First-principles data

| Compound | Space group | Case | Theory | Result | observed |
|---|---|---|---|---|---|
| copper germanide | P6₃/mmc | - | DFT-PBEsol | volume 12.2 Å³ per atom | - |
| OsRe₂Ti₃Si₃ | Amm2 | - | DFT (r2SCAN) | volume 14.2 Å³ per atom | - |
| NbZrGe | Pnma | (110) face | DFT (r2SCAN) | surface energy 2.20 J/m² | - |
| InCu₂Mg₆ | P6̄2m | - | DFT (r2SCAN) | shear modulus 33 GPa; Young's modulus 81 GPa | - |
| Pt₉Mn₂Ta | P4/mmm | (113) face | DFT (r2SCAN) | adsorption energy of CO by r2SCAN -1.97 eV; adsorption energy of C by r2SCAN 1.57 eV; adsorption energy of C less that of CO by r2SCAN 3.54 eV | - |
| Ga₄Ti₃Hf₂ | P2₁/c | - | DFT (r2SCAN) | shear modulus 80 GPa; Young's modulus 198 GPa | - |
| monoclinic nickel diphosphide | C2/c | - | hybrid DFT (HSE06) | calculated band gap 1.09 eV | band gap = 0.5 eV (monoclinic, polycrystal, thermal gap extrapolated to 0 K, resistivity vs temperature) |
| Ga₂Mg₄N | I4₁/amd | - | DFT (r2SCAN) | magnetic moment 0.00 μB per atom | - |
| AlMgLiSe₃ | P2₁ | - | DFT (r2SCAN) | magnetic moment 0.00 μB per atom | - |
| silicon monoselenide | Pmna | (010) face | r2SCAN+rVV10 | ionization energy 4.93 eV | - |
| Mn5Co6Si | Immm | - | DFT (r2SCAN) | volume 11.3 Å³ per atom | - |
| chalcopyrite copper gallium telluride | I4̄2d | (101) face | r2SCAN+rVV10 | surface energy 0.57 J/m² | - |